Simulation summary

Q: What does r²SCAN give for the (110) surface of Sr3In4Ge2 in C2/m (17.2 Å film)?
A: The surface energy is 0.68 J/m².

Q: What does HISS give for NbWSe3Te in P3m1?
A: The density of states within about 0.4 eV of the Fermi level is 0.377 states/eV per atom.

Task: estimate the PBEsol result for the (110) surface of CaAuInGa in Cmc21 (8.3 Å film) (remark: doubtful).
Answer: density of states within about 0.2 eV of the Fermi level 0.443 states/eV per atom

Task: estimate the r²SCAN result for substitutional Au on the Ag site (4-fold site) in Sr₂Ag₃ZnAl₄ in C222 (sublattice concentration 1/9).
Answer: density of states within about 0.4 eV of the Fermi level 0.429 states/eV per atom

Q: What does rMGGAC give for a (010) film of MgTe (about 14 Å thick)?
A: The electron affinity is 2.93 eV.

Task: estimate the HISS result for V₃Mo(110) in Fm3̄m (6.4 Å thick film).
Answer: calculated band gap 0.00 eV

Task: estimate the PBEsol result for substitutional Si on the Al site (site 1 of 3) in TiAl₂ in Cmmm (sublattice concentration 1/24).
Answer: density of states within about 0.4 eV of the Fermi level 0.471 states/eV per atom

When SiO2 (phase not stated) is measured, the band gap is 9.0 eV (300 K).
Task: estimate the HSE06 result for JBW-type SiO₂.
Answer: calculated widest gap near the Fermi level 7.206 eV and calculated gap between filled and empty levels 7.206 eV

Task: estimate the HSE06 result for substitutional Bi on the Te site (site 3 of 4) in TaMo₃S₄Te₄ in Pm (sublattice concentration 1/8) (remark: doubtful: it includes the strain energy of another functional's geometry).
Answer: substitution energy 1.11 eV

Q: What does PBEsol give for LaVO₄(001) in I4₁/a (8.9 Å thick film)?
A: The electron affinity is 3.92 eV.

Task: estimate the B3LYP result for neutral Se on the Te site (next to 3 Hg and 1 Zn) in Hg₃Zn₃Se₂Te₄ in Cm (supercell of 36 atoms).
Answer: calculated widest gap near the Fermi level 0.965 eV and calculated gap between filled and empty levels 0.965 eV

Q: What does PET-OMat-S (machine-learned potential) give for Mo₂As₂P in Cm?
A: The volume is 17.0 Å³ per atom.

Task: estimate the r²SCAN result for a neutral Pt vacancy (5-fold site) in Ca2ZrPt3Ge4 in P-4m2 (30-atom cell, from the pure elements).
Answer: formation energy 1.96 eV

Q: What does HISS give for La₅NS₄(110) in I4/mmm (8.6 Å thick film) (remark: doubtful: it includes the strain energy of another functional's geometry)?
A: The surface energy is 0.50 J/m².

Task: estimate the HISS+SOC result for the (11-20) surface of LiLa2TaO6 in R-3 (11.3 Å film) (remark: doubtful: the cells may differ in a second way, such as a distortion that only some of them made, so their differences needn't come from the stated change).
Answer: calculated smallest direct gap 6.072 eV

Q: What does rVV10 give for a two-dimensional crystal of FePd₂O₆ in P3̄1m (thickness 1 layer) (remark: doubtful)?
A: The cleavage energy is 0.46 J/m².

Q: What does N12 give for the neutral La vacancy in LaHCl₂ in R3m (supercell of 28 atoms) (remark: doubtful: differences from other cells or methods may come from unequal k-meshes, smearings or other settings)?
A: The largest spin moment on one atom is 0.269 μB.

Q: What does PBEsol+SOC give for substitutional Ti on the Mg site in Mg₂GeO₄ in I4₁/amd (sublattice concentration 1/8) (remark: doubtful: the moment doesn't fit the electron count, so bands are partly filled on this k-mesh)?
A: The net spin moment of the cell is 1.208 μB, the largest spin moment on one atom is 1.007 μB and the largest orbital moment on one atom, in size is 0.027 μB.

Task: estimate the r²SCAN result for Mg₃La₄Co₂(110) in P2/m (9.9 Å thick film).
Answer: work function 2.79 eV

Task: estimate the AM05 result for substitutional Au on the Ta site in TaSi₂ in P3₁12 (sublattice concentration 1/9).
Answer: density of states within about 0.4 eV of the Fermi level 0.308 states/eV per atom

Q: What does r2SCAN+D4 give for KAg₂SbSe₄(100) in I4̄2m (7.0 Å thick film) (remark: doubtful: it includes the strain energy of another functional's geometry)?
A: The surface energy is 0.25 J/m².

Task: estimate the r²SCAN result for Ta₈V(110) in I4/mmm (13.8 Å thick film).
Answer: density of states within about 0.2 eV of the Fermi level 1.258 states/eV per atom

Task: estimate the rev-vdW-DF2 result for Ba₄SrZn₅ in P4/mmm.
Answer: density of states within about 0.2 eV of the Fermi level 0.834 states/eV per atom

Q: What does r²SCAN give for Ti₅CuNi₂ in I4/mmm?
A: The calculated band gap is 0.00 eV.